Computed values

| Compound | System | Theory | Remark | Result |
|---|---|---|---|---|
| H<sub>2</sub>* → 2 H* on H-precovered Ru(10-15) (14.8 H/nm²) | 1.35 nm² cell | r2SCAN+rVV10//rev-vdW-DF2 | the same calculation in rev-vdW-DF2 missed its lab check on clean surfaces' barriers; an adsorbed state may be short-lived; it may split as it lands; the layer has a lower arrangement that the search missed | activation energy from the adsorbed reactant 0.07 eV |
| the gas-phase oxidative addition RhH(CO)3 + Cl2 → RhHCl2(CO)3 | - | PW6B95-D3(BJ)//ωB97X-D3(BJ) | the same calculation in ωB97M-V missed its lab check on activation energies; spin-contaminated | enthalpy of the singlet transition state relative to the separated reactants at 298 K 72.5 kJ mol⁻¹ |
| amorphous In-Ga oxide (In:Ga = 3:1) | O atom (bonded to 3 In and 1 Ga; 3.02 Å from the defect) at an O vacancy holding one H (charge -1; as H on metal; the missing O was bonded to 3 In and 1 Ga; nearest metals In at 2.1 Å, In at 2.2 Å, Ga at 2.5 Å, In at 2.7 Å and In at 3.6 Å) | LAK on r2SCAN geometries | such values missed their lab check; a learned potential made the glass; it may ionize in a larger cell; metals trap two of the electrons, and in HSE06 such forms are almost never as stable as charge +1 | ¹⁷O NMR quadrupolar coupling parameter C_Q 2.54 MHz |
| the reaction Hf(CH3O)* → Hf* + CH3O* on Hf/N-terminated HfN(100) | - | harmonic transition-state theory on RPBE//rev-vdW-DF2 | - | log10(k<sub>1</sub>/s⁻¹), forward step, T = 200 °C -1.1; log10(k<sub>1</sub>/s⁻¹), forward step, T = 300 °C 1.3; log10(k<sub>1</sub>/s⁻¹), forward step, T = 400 °C 2.9; base-10 logarithm of the per-site reverse rate constant in s⁻¹ at 300 °C and unit coverages 5.4 |